half-Heusler lanthanum platinum bismuthide (F-43m), neutral H interstitial (Hᵢ), 24-atom cell, chemical potentials of the pure elements; DFT-r2SCAN (remark: doubtful); defect formation energy 0.77 eV
spinel MnFe2O4 (Fd-3m); DFT-PBE (remark: not the ground state; doubtful); net moment 1.64 μB per atom [measured: saturation moment per atom = 0.714 μB (spinel, 0 K)]
boron nitride (F-43m), (110)-oriented surface, film 3.8 angstroms in thickness; RPBE; ionization potential 6.11 eV
Si₅C₃Ge₂ (Cm), neutral antisite Ge on the Si sublattice (GeSi) (site 1 of 5), 30-atom supercell; DFT-r2SCAN; mean outward shift of the defect site's first shell of neighbours 0.082 Å; largest shift of a host atom 0.083 Å
ordered Ge₀.₅Si₂.₅N₄ (I-4), neutral N vacancy (VN) (next to 1 Ge and 2 Si), 28-atom supercell; HSE06@PBE; theoretical widest gap near the Fermi level 1.725 eV; theoretical gap between filled and empty levels 1.024 eV; net spin moment of the cell 1 μB; largest spin moment on one atom 0.165 μB
Bi₃SbTe₆, 2D slab; DFT-HSE06; electron affinity 4.29 eV
SnC (P63mc), V substituting for Sn (site 2 of 2), under +0.8% of biaxial strain in the (0001) plane, 25% V; DFT-PBEsol; lattice constant a 3.585 Å; lattice constant c 11.00 Å; mean distance from the doped site to its 4 nearest neighbours 2.057 Å; change in volume per atom -5.151 %
ordered Hf₀.₇₅Zr₀.₂₅S₂ (P-3m1), 2D slab, 2 layers thick; PBE+D3(BJ); theoretical band gap 1.07 eV
face-centered cubic lithium metal, (110)-oriented surface, film 6.1 angstroms in thickness; DFT-r2SCAN; surface energy 0.54 J/m²
cobalt disilicide (I4/mmm), ε_biaxial = -1.2%, strain plane (001); DFT-PBE; lattice constant a 3.743 Å; lattice constant c 5.447 Å
RhCo2Ni (Pmm2), Ru substituting for Co (next to 6 Co, 2 Ni and 4 Rh), 25% Ru; DFT-PBE; density of states within about 0.4 eV of the Fermi level 1.329 states/eV per atom; spin polarisation near the Fermi level -17.09 %; net spin moment of the cell 8.041 μB; largest spin moment on one atom 1.806 μB
Li6SiWS8 (P-42m), neutral S vacancy (4-fold site), 32-atom cell, from the pure elements; DFT-PBE; defect formation energy 1.78 eV
ordered ScTa₀.₅Nb₀.₅O₄ (Immm), (001)-oriented surface, film 10.3 angstroms in thickness; revPBE (remark: doubtful: it includes the strain energy of another functional's geometry); surface energy 0.38 J/m²
ZnAlInSe₄ (I-4), N on the Se site (NSe), 1-in-20 replacement; DFT-r2SCAN; net spin moment of the cell 1 μB; largest spin moment on one atom 0.590 μB
Hf₃Ge₂ (P4/mbm), (100)-oriented surface, film 3.5 angstroms in thickness; DFT-PBEsol; density of states within about 0.2 eV of the Fermi level 1.412 states/eV per atom
GeSc₂SeTe₃ (Imm2), (010)-oriented surface, film 8.7 angstroms in thickness; DFT-r2SCAN; ionization potential 4.51 eV
Ge2SSe (Pmc21), sheet, 3 layers; rev-vdW-DF2; cleavage energy 0.51 J/m²
CoNiSi₄ (P4/nmm), As on the Si site (AsSi) (next to 4 Co), 1-in-32 replacement; DFT (LDA); lattice constant a 3.765 Å; lattice constant c 10.63 Å; mean distance from the doped site to its 4 nearest neighbours 2.322 Å; change in volume per atom 0.724 %
orthorhombic-I hafnia, (001)-oriented surface, film 5.0 angstroms in thickness; DFT-PBEsol; surface energy 1.68 J/m²
Hf4S4Te3Se, sheet; DFT-PBEsol; mean distance to the nearest neighbour 2.618 Å; height between the outermost atoms 3.253 Å; lattice constant a 7.413 Å; mean distance from Se to its 3 nearest neighbours 2.658 Å; mean distance from Te to its 3 nearest neighbours 2.880 Å
Hf₃VN₄ (R-3m), Zr on the Hf site (Zr_Hf) (site 1 of 2), Zr doping level: 16.7%; DFT-PBEsol; density of states within about 0.4 eV of the Fermi level 0.454 states/eV per atom
Ga₅N₂Sb₂As (C2); MACE-MPA-0 (machine-learned potential); volume 20.0 Å³ per atom
fcc nickel, neutral C interstitial (Cᵢ), 27-atom cell, chemical potentials of the pure elements; MACE-MPA-0 (machine-learned potential); defect formation energy 0.53 eV
ScCu₂N₂I (P-6m2), neutral Sc vacancy (VSc), 24-atom supercell; DFT (LDA) (remark: doubtful: a reported test of magnetic order or of stability may not show what is said of it); density of states within about 0.4 eV of the Fermi level 0.538 states/eV per atom
Be₃FeCoZn₃ (P-4m2); DFT (LDA); net moment 0.21 μB per atom
Ti₃Ta₂Ru₅ (P2/m); AM05+SOC; theoretical band gap 0.00 eV
ordered BiSbSe₀.₅S₀.₅Te₂, Pb on the Sb site (PbSb) (site 2 of 2) in a sheet, 1-in-4 replacement; DFT-PBE (remark: doubtful); work function 5.80 eV
beta-nickel diarsenide, (001)-oriented surface, film 3.6 angstroms in thickness; DFT-PBEsol; density of states within about 0.2 eV of the Fermi level 0.757 states/eV per atom
TaMoCo₃Ni₃ (Amm2); DFT-PBEsol; density of states within about 0.4 eV of the Fermi level 0.788 states/eV per atom
ZrTaC₂ (R-3m); DFT-PBE; density of states within about 0.2 eV of the Fermi level 0.275 states/eV per atom; mean Fermi velocity 7.460 10⁵ m/s
PtSnS (P2₁3), (001)-oriented surface, film 12.2 angstroms in thickness; DFT-HSE06; theoretical smallest direct gap 0.487 eV
In3P2As (I-4m2), neutral In vacancy (next to 4 P), 30-atom cell; DFT-PBE; theoretical widest gap near the Fermi level 0.204 eV; theoretical gap between filled and empty levels 0.000 eV